Li4Ga4SSe7 in P3m1 / PBE+D3(BJ) / formation enthalpy -0.6 eV per atom
zircon-type LuVO4 in I41/amd / PBE+U / formation enthalpy -3.2 eV per atom
Cr2MnB in Pnma / DFT (PBE) / formation enthalpy -0.2 eV per atom
Cu3AsSe2S2 in Cmm2 / PET-MAD-S 1.6 (machine-learned potential) / formation enthalpy 0.0 eV per atom
Sr2CoMnO5 in P4/mmm / BLYP (remark: doubtful: it includes the strain energy of another functional's geometry) / formation enthalpy -2.2 eV per atom
Ge3C in P-4m2 / DFT-LDA / formation enthalpy 0.5 eV per atom
TaCrN2 in Imm2 / PET-OMat-S (machine-learned potential) / formation enthalpy -0.9 eV per atom
SbSe in P63/mmc / PBE+rVV10L / formation enthalpy 0.0 eV per atom
GePb3C3Sn in Pmm2 / DFT (PBEsol) / formation enthalpy 1.1 eV per atom
ordered Hf0.25Zr0.75S2 in P1 / DFT (PBEsol) / formation enthalpy -1.6 eV per atom
AgHg2InSe4 in Cm / WC (remark: doubtful: it includes the strain energy of another functional's geometry) / formation enthalpy -0.3 eV per atom
Cd3HgZn2S6 in Cm / PET-OMAD-S (machine-learned potential) / formation enthalpy -0.6 eV per atom
MoSeTe in P-6m2 / MACE-MPA-0+D3(BJ) (machine-learned potential) / formation enthalpy -0.5 eV per atom
ordered Sc0.25Al0.75N in Pm / PET-MAD-S 1.6 (machine-learned potential) / formation enthalpy -1.7 eV per atom
tetragonal Be12Ti / PET-OMAD-S (machine-learned potential) / formation enthalpy -0.2 eV per atom
HfTa5Ti4Si6 in Amm2 / DFT (PBE) / formation enthalpy -0.7 eV per atom
Tl2TeO3 in C2/m / DFT (PBE) / formation enthalpy -0.7 eV per atom
Nb4Cr4CN3 in Amm2 / SevenNet-0 (machine-learned potential) / formation enthalpy -0.7 eV per atom
HfZr2TiSe8 in P-42m / DFT (PBE) / formation enthalpy -1.0 eV per atom
YSc2Ga2N5 in Imm2 / AM05 (remark: doubtful: it includes the strain energy of another functional's geometry) / formation enthalpy -1.3 eV per atom
Ba2ZrSnO6 in P4/mmm / DFT-LDA (remark: doubtful: it includes the strain energy of another functional's geometry) / formation enthalpy -3.1 eV per atom
TiZrBi2Br2, sheet / MS2 (remark: doubtful: it includes the strain energy of another functional's geometry) / formation enthalpy -0.6 eV per atom
Sn3GeSi2N8 in Imm2 / PET-OMAD-S (machine-learned potential) / formation enthalpy -0.3 eV per atom
LiOsSn2O6 in Fm-3m / MACE-MPA-0 (machine-learned potential) / formation enthalpy -1.3 eV per atom
ordered Sn0.5Si2.5N4 in Pm / r2SCAN meta-GGA (remark: doubtful) / formation enthalpy -1.0 eV per atom
PbC3 in P-4m2 / SCAN / formation enthalpy 1.6 eV per atom
Rh2CoPtAl4 in P4/mmm / DFT (PBEsol) / formation enthalpy -0.9 eV per atom
Y3CdAlS7 in P63 / PW91 (remark: doubtful: it includes the strain energy of another functional's geometry) / formation enthalpy -1.6 eV per atom
SnSi2CGe2 in I-4m2 / PET-OMat-S (machine-learned potential) / formation enthalpy 0.4 eV per atom
HfZr3O8 in I-42m / r2SCAN meta-GGA / formation enthalpy -3.7 eV per atom
KLiAu2S2 in Amm2 / r²SCAN+D3(BJ)-ATM / formation enthalpy -0.8 eV per atom
HfPtS4 in P2/m / optB88-vdW (remark: doubtful: it includes the strain energy of another functional's geometry) / formation enthalpy -1.1 eV per atom